Compound  Space group  Functional  Result
mückeite (BiCuNiS3)  -  r²SCAN  hole mass (along b) 0.86 m_e; hole mass (along c) 1.7 m_e; hole mass (along a) 3.3 m_e
RbPuRuO6  Imma  r2SCAN+U  energy above hull 130 meV/atom; density 6.04 g/cm³
rhombohedral Ag1 Ba3 Pu1 S6  R-3c  r2SCAN+rVV10  magnetic moment 0.00 μB/atom
Ti6ON5  C2/m  r²SCAN  electrons per atom (filled shells, Ti 3d) 2.5; band centre from the Fermi level (filled shells, Ti 3d) -3.98 eV; electrons per atom (filled shells, O 2p) 5.0; band centre from the Fermi level (filled shells, O 2p) -6.81 eV; electrons per atom (filled shells, N 2p) 4.2; band centre from the Fermi level (filled shells, N 2p) -5.76 eV
tetragonal Co4 Hf4 Si7  I4/mmm  r²SCAN  unscreened plasma energy of free electrons 2.19 eV; least unscreened plasma energy over polarisations 1.72 eV; sunlight absorbed by an opaque piece 48 %; daylight through a 10 nm film 29 %; mean interband ε2 from 800 to 2500 nm 38
monoclinic Cm5Re2O12  C2/m  r²SCAN  net moment 0.00 μB per formula unit
triclinic C36H30Ge2O2  P-1  r2SCAN+rVV10  formation energy 0.01 eV/atom
Sc3IrCu2  P-3m1  r²SCAN  wavelength (dip in reflectance) 390 nm; reflectance (dip in reflectance) 32 %
rhombohedral As2 K3 Pd3  R-3m  r2SCAN+rVV10  reflectance (450 nm) 18 %; reflectance (550 nm) 22 %; reflectance (633 nm) 38 %; reflectance (650 nm) 39 %
YFePdSi2  I-4m2  r²SCAN  states at the Fermi level per eV per atom of its element (Y 4d) 0.67; states at the Fermi level per eV per atom of its element (Fe 3d) 1.52; states at the Fermi level per eV per atom of its element (Pd 4d) 0.23; states at the Fermi level per eV per atom of its element (Si 3p) 0.23
HfTiO4  P1  r²SCAN  electrons per atom (filled shells, Hf 5d) 1.6; band centre from the valence band top (filled shells, Hf 5d) -3.24 eV; electrons per atom (filled shells, Ti 3d) 1.9; band centre from the valence band top (filled shells, Ti 3d) -3.02 eV; electrons per atom (filled shells, O 2p) 4.9; band centre from the valence band top (filled shells, O 2p) -2.20 eV
monoclinic chromium pentafluoride  P21  r2SCAN+U+rVV10  magnetic moment 0.00 μB/atom
orthorhombic Co2 In1 La2  Cmmm  r²SCAN  field gradient Vzz (La) -6.61 ×10²¹ V/m²; field gradient's asymmetry (La) 0.41; quadrupole coupling size (La) 32.9 MHz; highest NQR line (La) 6.93 MHz; field gradient Vzz (Co) -2.22 ×10²¹ V/m²; field gradient's asymmetry (Co) 0.41
Sr2MgAu3Ge4  P-4m2  r²SCAN  colour CIELAB (L*) 71; colour CIELAB (a*) 2; colour CIELAB (b*) 3; colour CIELAB (C*) 4
tetragonal Ge4 La2 Pd3 Sc1  P-4m2  r²SCAN  shear modulus 39.2 GPa; Young's modulus 104 GPa; Poisson ratio 0.33; density 7.58 g/cm³; hydrostatic bulk modulus 104 GPa; universal anisotropy index 0.25
Na4GaBr5  C2/m  r2SCAN+rVV10  electron effective mass 1.00 m_e
Ba2Ti3S8  C2/m  r2SCAN+rVV10  distance to the next valence band 0.03 eV
orthorhombic Ca1 Nb1 Ni10  Pmmm  r²SCAN  resistivity times mean free path along worst axis 18.9 ×10⁻¹⁶ Ω m²; spin polarisation of current 4 %
Ga4SnBi  F-43m  r²SCAN  interband ε2 (3 eV) 6.4; interband ε2 (5 eV) 1.4
triclinic C9H14N2O2S2  P-1  r2SCAN+rVV10  electron density of states mass 3.8 m_e; effective density of conduction states at 300 K 1.9e+20 per cm³; distance to the next conduction band 0.25 eV; hole density of states mass 15 m_e; effective density of valence states at 300 K 1.4e+21 per cm³; distance to the next valence band 0.05 eV
Nb2As  Pnma  r²SCAN  field gradient Vzz (As) 7.21 ×10²¹ V/m²; field gradient's asymmetry (As) 0.06; quadrupole coupling size (As) 54.2 MHz; highest NQR line (As) 27.1 MHz
NbCo9Al2  P4/mmm  r²SCAN  nearest neighbours (Co–Al) 2.45 Å; nearest neighbours (Co–Co) 2.45 Å; nearest neighbours (Nb–Co) 2.54 Å
orthorhombic Br4 Cl3 Cs3 Sr2  Imm2  r2SCAN with spin–orbit coupling  valence spin splitting 0.00 meV; conduction spin splitting 0.00 meV
tetragonal K1 Mn1 Te2  I-4m2  r2SCAN+rVV10  field gradient Vzz (K) -0.21 ×10²¹ V/m²; field gradient's asymmetry (K) 0.00; quadrupole coupling size (K) 0.313 MHz; highest NQR line (K) 0.157 MHz; field gradient Vzz (Mn) 0.38 ×10²¹ V/m²; field gradient's asymmetry (Mn) 0.00
monoclinic Ca1 Se2 Te2 Y2  P2/m  r2SCAN+rVV10  bulk modulus 41 GPa
tetragonal Ga3 La2 Ni1 Pd4  P-4m2  r²SCAN  electrons per atom (filled shells, Pd 4d) 9.2; band centre from the Fermi level (filled shells, Pd 4d) -3.48 eV; electrons per atom (filled shells, Ga 4s) 1.2; band centre from the Fermi level (filled shells, Ga 4s) -6.68 eV; electrons per atom (filled shells, Ga 4p) 2.1; band centre from the Fermi level (filled shells, Ga 4p) -2.75 eV
LaHfB4  P6/mmm  r²SCAN  interband ε2 (0.5 eV) 16; interband ε2 (0.75 eV) 18; interband ε2 (1 eV) 15; interband ε2 (1.25 eV) 15; interband ε2 (1.5 eV) 12; interband ε2 (2 eV) 20
MgMnRu2C  P4/mmm  r²SCAN  interband ε2 (0.5 eV) 67; interband ε2 (0.75 eV) 47; interband ε2 (1 eV) 28; interband ε2 (1.25 eV) 27; interband ε2 (1.5 eV) 24; interband ε2 (2 eV) 17
FrK2VO4  I-42m  r2SCAN+U  electron effective mass 1.90 m_e
hexagonal Ga3 Ir1 La8  P63mc  r²SCAN  states at the Fermi level 0.53 per eV per atom
monoclinic Hf1 Ni2 Te3  P21/m  HSE06  sizes of the largest moments within atomic spheres (Ni) 0.93 μB
trigonal Cr2 Mn3 V4  P-3m1  r²SCAN  states at the Fermi level 0.42 per eV per atom